First-principles data

Q: What does mBEEF give for NaLiTa2S4 (space group P-3m1) (-0.5% biaxial strain in the (0001) plane)?
A: The volume is 16.2 Å³/atom.

Q: What does DFT-r2SCAN give for InNbO3 (space group P4mm) (remark: doubtful: it relaxed to a cell whose proportions differ from the given one's by over 8%)?
A: The computed band gap is 0.59 eV.

Task: estimate the DFT-HSE06 result for Li2ZnSnS3Se (space group P1).
Answer: computed smallest direct gap 3.122 eV and hole mass (harmonic mean over directions) 0.608 m_e

Q: What does DFT-PBEsol give for K2CdTiO4 (space group I-4)?
A: The volume is 17.3 Å³/atom.

Task: estimate the WC result for BaAuSi3 (space group I4mm).
Answer: density of states within about 0.2 eV of the Fermi level 0.247 states/eV per atom

Task: estimate the HISS result for Bi4As2Se3O (space group Cm) (remark: doubtful).
Answer: electron effective mass 0.24 m_e

Task: estimate the DFT (LDA) result for NaAlNH (space group P63mc) (remark: doubtful: it includes the strain energy of another functional's geometry).
Answer: formation energy -0.89 eV/atom

Task: estimate the r2SCAN+D4 result for AlAsO4 (aluminum arsenate) (space group I4_1/amd) (remark: doubtful).
Answer: hole mass (harmonic mean over directions) 1.570 m_e

Task: estimate the DFT (LDA) result for Ni2Cu2InSn (space group I4mm).
Answer: density of states within about 0.2 eV of the Fermi level 0.491 states/eV per atom

Q: What does r2SCAN+rVV10 give for SnSi3 (space group R-3m) (on the lattice of GeSi3)?
A: The density of states within about 0.2 eV of the Fermi level is 0.057 states/eV per atom.

Q: What does DFT-r2SCAN give for Ta2O5 (tantala) (space group Pmmn) (+3% strain along [010], no Poisson relaxation)?
A: The energy relative to the unstrained cell is 13.93 meV/atom and the uniaxial stress, positive in tension is 10.12 GPa.

Q: What does DFT-r2SCAN give for CsCl-type FeV (biaxially strained by -2% in the (001) plane) (remark: doubtful)?
A: The lowest optical phonon at the zone centre (negative if imaginary) is 203.7 cm⁻¹.